Calculations on a (100)-oriented slab of CaMgGa2Al (approximately 11 Å thick, with Ge on the outermost Al sites) with HSE yield a density of electronic states g(E) within roughly 0.2 eV on either side of the Fermi level of 0.341 states/eV per atom. Calculations on a (100)-oriented surface of tetragonal Zr2ZnAl [No. 139] (film 8.6 angstroms in thickness) with r²SCAN+SOC yield a density of electronic states g(E) within roughly 0.2 eV on either side of the Fermi level of 0.908 states/eV per atom. With r²SCAN, we obtain for monoclinic PdTeSe [No. 11] a density of electronic states g(E) within roughly 0.2 eV on either side of the Fermi level of 0.440 states/eV per atom. With GGA-PBEsol, we obtain for a (11-20)-oriented surface of rhombohedral Co4NiCu2 [No. 166] (film 6.2 angstroms in thickness) a density of electronic states g(E) within roughly 0.2 eV on either side of the Fermi level of 0.978 states/eV per atom, a DOS spin polarization near EF of -60.72 % and a largest local magnetic moment (spin contribution) of 1.867 Bohr magnetons. Calculations on a (11-20)-oriented surface of rhombohedral NiB4 [No. 166] (film 5.8 angstroms in thickness) with GGA-PBEsol yield a density of electronic states g(E) within roughly 0.2 eV on either side of the Fermi level of 0.146 states/eV per atom. With r²SCAN+SOC, we obtain for the (001) surface of Zr2InN [Cmcm] (4.6 Å film) a density of electronic states g(E) within roughly 0.2 eV on either side of the Fermi level of 0.539 states/eV per atom. Calculations on a (110)-oriented surface of monoclinic TiTa2Nb2 [No. 12] (film 13.0 angstroms in thickness) with r²SCAN+SOC yield a density of electronic states g(E) within roughly 0.2 eV on either side of the Fermi level of 1.396 states/eV per atom. With LDA, we obtain for a (110)-oriented surface of tetragonal MgZr2Mo [No. 123] (film 7.2 angstroms in thickness) a density of electronic states g(E) within roughly 0.2 eV on either side of the Fermi level of 1.145 states/eV per atom. Calculations on a (10-10)-oriented surface of hexagonal TiNi2 [No. 194] (film 8.1 angstroms in thickness) with HSE03 yield a density of electronic states g(E) within roughly 0.2 eV on either side of the Fermi level of 0.922 states/eV per atom. With r²SCAN+SOC, we obtain for a (110)-oriented surface of tetragonal TaRh2Al [No. 123] (film 6.1 angstroms in thickness) (remark: doubtful) a density of electronic states g(E) within roughly 0.2 eV on either side of the Fermi level of 0.630 states/eV per atom. Calculations on an atomically thin sheet of hexagonal ZrTe2 [No. 186] (1L) with LDA yield a density of electronic states g(E) within roughly 0.2 eV on either side of the Fermi level of 0.320 states/eV per atom. Calculations on a (10-10)-oriented surface of rhombohedral Ti3N [No. 167] (film 7.3 angstroms in thickness) with HSE yield a density of electronic states g(E) within roughly 0.2 eV on either side of the Fermi level of 0.465 states/eV per atom. Calculations on cubic CaYAuAg [No. 216] with GGA-PBEsol yield a density of electronic states g(E) within roughly 0.2 eV on either side of the Fermi level of 0.672 states/eV per atom and an average Fermi velocity of 5.796 10⁵ m/s. Calculations on an atomically thin sheet of monoclinic TaW2S3Se3 [No. 8] (1L) with rVV10 yield a density of electronic states g(E) within roughly 0.2 eV on either side of the Fermi level of 0.379 states/eV per atom. With r²SCAN, we obtain for the (11-20) surface of RuIr [P-6m2] (6.8 Å film) a density of electronic states g(E) within roughly 0.2 eV on either side of the Fermi level of 1.384 states/eV per atom. Calculations on a (001)-oriented surface of monoclinic ZrGa2Al3 [No. 15] (film 7.8 angstroms in thickness) with HSE yield a density of electronic states g(E) within roughly 0.2 eV on either side of the Fermi level of 0.261 states/eV per atom.